1. amorphous Ga-Zn-O with Ga:Zn = 2:1, O atom (bonded to 2 Ga and 1 Zn; 3.99 Å from the defect) at interstitial H (charge -1; as H on metal; nearest metals Ga at 1.6 Å, Zn at 1.9 Å, Ga at 3.0 Å, Ga at 3.3 Å and Ga at 3.6 Å): HSE06 on r2SCAN geometries (remark: such values missed their lab check; a learned potential made the glass; usually not the lowest form at this charge; includes a lasting rearrangement of the glass) ¹⁷O quadrupole coupling constant (C_Q) 5.68 MHz
2. amorphous In-Zn-O with In:Zn = 2:1, O atom (bonded to 2 In and 1 Zn; to 2 In and 2 Zn without the defect; 3.13 Å from the defect) at interstitial H (charge -1; as a hydroxyl; nearest metals In at 2.4 Å, In at 2.7 Å, In at 2.7 Å, In at 3.3 Å and In at 3.4 Å): DFT (r2SCAN) (remark: such values missed their lab check; a learned potential made the glass; it may ionize in a larger cell; metals trap two of the electrons, and in HSE06 such forms are almost never as stable as charge +1) ¹⁷O quadrupole coupling constant (C_Q) 2.80 MHz, EFG asymmetry parameter η 0.82
3. In-Ga-Zn oxide (amorphous, 3:2:1 metal atomic ratio), O atom (bonded to 2 In and 1 Zn; 3.57 Å from the defect) at an O vacancy holding one H (charge -1; as H on metal; the missing O was bonded to 1 In, 2 Ga and 1 Zn; nearest metals Ga at 1.8 Å, Ga at 2.2 Å, In at 2.5 Å, Ga at 3.0 Å and Zn at 3.2 Å): HSE06 on r2SCAN geometries (remark: such values missed their lab check; a learned potential made the glass; it may ionize in a larger cell; metals trap two of the electrons, and in HSE06 such forms are almost never as stable as charge +1; includes a lasting rearrangement of the glass) ¹⁷O quadrupole coupling constant (C_Q) 5.02 MHz
4. amorphous In-Ga oxide (In:Ga = 2:1), O atom (bonded to 4 In; 2.38 Å from the defect) at an O vacancy (charge +2; the missing O was bonded to 4 In; nearest metals In at 2.1 Å, In at 2.2 Å, In at 2.4 Å, In at 2.7 Å and In at 3.2 Å): HSE06 on r2SCAN geometries (remark: such values missed their lab check; a learned potential made the glass) ¹⁷O quadrupole coupling constant (C_Q) 1.76 MHz
5. amorphous In-Ga-O with In:Ga = 1:2, O atom (bonded to 2 In and 1 Ga at 1.82 to 2.20 Å), pristine, quenched model 7: r2SCAN with semicore states (remark: such values missed their lab check; a learned potential made the glass) ¹⁷O quadrupole coupling constant (C_Q) 5.60 MHz
6. In-Ga-Zn oxide (amorphous, 1:3:2 metal atomic ratio), O atom (bonded to 2 In and 2 Ga; 3.91 Å from the defect) at an O vacancy with one H 2.1 Å away (charge -1; as H on metal; the missing O was bonded to 1 In, 1 Ga and 1 Zn; the metals nearest to the vacant site are Zn at 1.5 Å, Ga at 1.6 Å, In at 2.4 Å, Ga at 3.1 Å and Zn at 3.3 Å): LAK on r2SCAN geometries (remark: such values missed their lab check; a learned potential made the glass; the structure isn't a minimum in HSE06; metals trap two of the electrons, and in HSE06 such forms are almost never as stable as charge +1) ¹⁷O quadrupole coupling constant (C_Q) 3.50 MHz
7. amorphous In-Zn-O with In:Zn = 1:3, O atom (bonded to 1 In and 3 Zn; 3.39 Å from the defect) at an O vacancy (charge 0; the missing O was bonded to 1 In and 3 Zn; nearest metals Zn at 1.6 Å, Zn at 1.8 Å, Zn at 1.8 Å, In at 2.6 Å and Zn at 3.1 Å): DFT (r2SCAN) (remark: such values missed their lab check; a learned potential made the glass) ¹⁷O quadrupole coupling constant (C_Q) -3.64 MHz, EFG asymmetry parameter η 0.24
8. amorphous Ga-Zn oxide (Ga:Zn = 1:5), O atom (bonded to 1 Ga and 3 Zn at 1.97 to 2.00 Å), defect-free, quenched sample 6: r2SCAN with semicore states (remark: such values missed their lab check; a learned potential made the glass; the sign means little, as η is near 1) ¹⁷O quadrupole coupling constant (C_Q) 2.87 MHz
9. amorphous form of In₂O₃, O atom (bonded to 4 In at 2.10 to 2.34 Å) (the lower in coupling of 2 such), pristine, quenched model 6: r2SCAN with semicore states (remark: such values missed their lab check; a learned potential made the glass) ¹⁷O quadrupole coupling constant (C_Q) -1.54 MHz
10. In-Ga-Zn oxide (amorphous, 4:1:1 metal atomic ratio), O atom (bonded to 1 In, 1 Ga and 2 Zn; 3.69 Å from the defect) at interstitial H (charge -1; as H on metal; nearest metals Zn at 1.8 Å, In at 1.8 Å, Zn at 3.2 Å, Ga at 3.4 Å and Ga at 3.7 Å): HSE06 on r2SCAN geometries (remark: such values missed their lab check; a learned potential made the glass; usually not the lowest form at this charge; includes a lasting rearrangement of the glass; the sign means little, as η is near 1) ¹⁷O quadrupole coupling constant (C_Q) -2.98 MHz
11. In-Ga-Zn oxide (amorphous, 2:3:1 metal atomic ratio), O atom (bonded to 2 In and 1 Ga; 3.51 Å from the defect) at interstitial H (charge -1; as a hydroxyl; nearest metals Ga at 2.5 Å, In at 2.6 Å, In at 2.7 Å, In at 3.0 Å and In at 3.2 Å): DFT (r2SCAN) (remark: such values missed their lab check; a learned potential made the glass; it may ionize in a larger cell; metals trap two of the electrons, and in HSE06 such forms are almost never as stable as charge +1) ¹⁷O quadrupole coupling constant (C_Q) 5.36 MHz, EFG asymmetry parameter η 0.31
12. amorphous In-Ga-O with In:Ga = 1:5, O atom (bonded to 3 Ga at 1.87 to 1.96 Å), pristine, quenched model 7: r2SCAN with semicore states (remark: such values missed their lab check; a learned potential made the glass; the sign means little, as η is near 1) ¹⁷O quadrupole coupling constant (C_Q) 4.50 MHz
13. amorphous Ga-Zn-O with Ga:Zn = 1:2, O atom (bonded to 4 Zn; 3.00 Å from the defect) at interstitial H (charge +1; as a hydroxyl; nearest metals Zn at 2.2 Å, Ga at 2.5 Å, Zn at 2.5 Å, Zn at 2.9 Å and Ga at 3.0 Å): DFT (r2SCAN) (remark: such values missed their lab check; a learned potential made the glass) ¹⁷O quadrupole coupling constant (C_Q) -2.06 MHz, EFG asymmetry parameter η 0.30
14. amorphous Ga-Zn oxide (Ga:Zn = 1:1), O atom (bonded to 1 Ga and 3 Zn; to 1 Ga and 2 Zn without the defect; 2.97 Å from the defect) at interstitial H (charge -1; as a hydroxyl; nearest metals Zn at 2.4 Å, Zn at 2.4 Å, Zn at 2.6 Å, Zn at 2.7 Å and Zn at 3.2 Å): HSE06 on r2SCAN geometries (remark: such values missed their lab check; a learned potential made the glass; metals trap two of the electrons; includes a lasting rearrangement of the glass) ¹⁷O quadrupole coupling constant (C_Q) -2.09 MHz
15. amorphous Ga-Zn-O with Ga:Zn = 5:1, O atom (bonded to 3 Ga; 3.23 Å from the defect) at an O vacancy (charge 0; the missing O was bonded to 3 Ga; nearest metals Ga at 1.4 Å, Ga at 1.6 Å, Ga at 2.6 Å, Ga at 3.3 Å and Ga at 3.3 Å): DFT (r2SCAN) (remark: such values missed their lab check; a learned potential made the glass; includes a lasting rearrangement of the glass) ¹⁷O quadrupole coupling constant (C_Q) 5.53 MHz, EFG asymmetry parameter η 0.57
16. In-Ga-Zn oxide (amorphous, 1:3:6 metal atomic ratio), O atom (bonded to 2 Ga and 1 Zn; 2.91 Å from the defect) at an O vacancy holding two H (charge +2; as one H on metal and a hydroxyl; the missing O was bonded to 1 Ga and 3 Zn; nearest metals Ga at 1.6 Å, Zn at 2.1 Å, Zn at 2.1 Å, Zn at 2.6 Å and In at 3.4 Å): LAK on r2SCAN geometries (remark: such values missed their lab check; a learned potential made the glass) ¹⁷O quadrupole coupling constant (C_Q) 4.45 MHz